## α-quartz SiO2 (space group P3221), F_i, charge 0, spin 1/2, about C1 symmetry, nucleus: O with 2 Si at 1.61 to 1.62 Å, 2.21 Å from the atom with the most spin
PBEsol on HSE06 geometries results
¹⁷O isotropic hyperfine coupling constant: -67.1 MHz
¹⁷O anisotropic HFCC A_aniso (A∥ = A_iso + 2A_aniso): -31.3 MHz
e²qQ/h for ¹⁷O: -4.43 MHz
net unpaired spin inside the atomic Voronoi polyhedron: 0.193 electrons

## the aqueous reaction SiF3(CH3) + H2O → CH4 + SiF3(OH), undissociated molecules at 1 mol/L in pure water, no explicit solvent
DLPNO-CCSD(T)/CBS//B3LYP-D4 plus ωB97M-V/SMD solvation results
remark: checked against only a few measurements
reaction free energy at 25 °C: -84.9 kJ/mol

## atomic F adsorbed on diamond(100)-(2×1), with one H on each dimer atom, coverage 0.99 per nm², reacted: HF (with H from the surface, unbound)
HSE06-D3//r2SCAN+rVV10 results
remark: not checked against measurements
E_ads for reactive adsorption from the gas phase (negative if exothermic): -1.75 eV
reactive adsorption energy (against half a free F2 molecule): -0.98 eV

## Gd-doped layered hexagonal GaN (16.7% of cation sites, layers held flat), epitaxial constraint: wurtzite-phase (0001), biaxial strain +2%, single quasirandom configuration, Ga40Gd8N48
HSE06 on r2SCAN+rVV10 geometries results
remark: not checked against measurements
ΔE relative to the wurtzite film: 383.0 meV per formula unit